Calculated properties

PBEsol (partly with r2SCAN force constants) + T-matrix and Boltzmann transport predicts that Re on Mg's site in MgO [Fm-3m] (charge +2, 3 unpaired electrons, no free-carrier scattering, 1e20 defects/cm³) (remark: the same calculation in r2SCAN missed its lab check on dopants that give free carriers; the defect's scattering is probably a little low; leaves out scattering by the defect's spin or reorientation) has a mean phonon-defect scattering rate from the force-constant change alone (2 THz) of 0.056 ns⁻¹, a mean phonon-defect scattering rate from the force-constant change alone (3 THz) of 0.31 ns⁻¹, a mean phonon-defect scattering rate from the force-constant change alone (4 THz) of 0.91 ns⁻¹, a mean phonon-defect scattering rate from the force-constant change alone (6 THz) of 8.2 ns⁻¹, a mean phonon-defect scattering rate from the force-constant change alone (8 THz) of 58 ns⁻¹ and a mean phonon-defect scattering rate from the force-constant change alone (12 THz) of 190 ns⁻¹. hybrid DFT (HSE06) predicts that a Si atom (bonded to 1 O at 1.64 Å and 3 Si at 2.35 to 2.37 Å; bonded to the added O; 1.1 Å into the Si0.75Ge0.25 from the interface) at an N dangling bond (backed by two Si) with O in place of the N (charge 0; 0.1 Å into the amorphous SiO2 from the interface) in a stack of nitrided SiO2 on Si0.75Ge0.25(110) strained to the Si lattice constant (remark: one small model of the interface) has an intrinsic-atomic-orbital (IAO) charge of Si (ground state) of 0.50 e. r2SCAN-D4/SMD//B3LYP-D4 predicts that the aqueous Si-H bond oxidation of SiF3-H by H2O2 (with NH3) (3 explicit H2O added, c(etchant) = 1 mol/L, etchant parts already associated, alternative path other than the lowest, multistep oxidation) (remark: this method missed its lab check; rough, as a constrained structure stands in for a saddle) has a Gibbs energy barrier at 25 °C (largest rise from the reactants or any minimum reached first) of 26.2 kJ/mol. LAK on r2SCAN geometries predicts that a Zn atom (bonded to 3 O; to 4 O without the defect; 2.38 Å from the defect) at an O vacancy (charge 0; the missing O was bonded to 1 In, 2 Ga and 1 Zn; nearest metals Ga at 1.6 Å, Ga at 1.6 Å, In at 2.2 Å, Zn at 2.4 Å and In at 3.7 Å) in amorphous phase of In-Ga-Zn-O with 2:1:1 cation stoichiometry (remark: such values missed their lab check; a learned potential made the glass) has a quadrupole coupling C_Q of ⁶⁷Zn of 53.0 MHz.